First-principles data

the reaction RuF3* → RuF2* + F* on Al/Ru-terminated RuAl(110) was studied in RPBE//rev-vdW-DF2 (remark: this method puts whole depositions too far uphill), where its reaction energy with each species adsorbed separately equals -0.05 eV.
the S_Zr defect 4.6 Å beneath the Si-terminated (021) surface of ZrSi₂ (axes c < a < b, S relaxes off the site) was studied in rev-vdW-DF2, where its height h of S above the top atoms of the bare surface equals -3.92 Å, its displacement Δr of S from its nominal lattice site equals 1.01 Å, its S–Si nearest-neighbour distance equals 2.34 Å, its partial charge on S from Bader analysis equals -1.16 e and its maximum displacement of the host atoms equals 0.38 Å.
The reaction Al-N-H* + TaCl5 → Al-N-TaCl4* + HCl (next cycle's ligand exchange; following N-H* + AlMe3 → N-AlMe2* + CH4 and then N-AlMe2* + NH3 → N-AlMe(NH2)* + CH4 and then N-AlMe(NH2)* + NH3 → N-Al(NH2)2* + CH4; the grafted Al is bonded to one N and two NH2 of the surface) on β-Si3N4(0001) with 6.0 NH2 and 6.0 NH per nm² (1.50 nm² cell) was studied in HSE06-D3(BJ)//r2SCAN+rVV10 (remark: not checked against measurements; includes a rearrangement of the surface; other bonds change too), where its E_ads before reaction (negative = bound) equals -2.75 eV.
Within optB86b-vdW, a bilayer of GaSe-type Ga2SeTe (Te-Ga-Ga-Se from the bottom) on ZrSe2 in AbC CaaC stacking (stacking sequence read from the bottom up, capital letters denote anions, lattice-matched by strain) (remark: not checked against measurements; rough, as the gap is nearly or fully closed) is found to have an electrostatic potential step Δφ across the slab (vacuum above minus below) of 34.1 mV.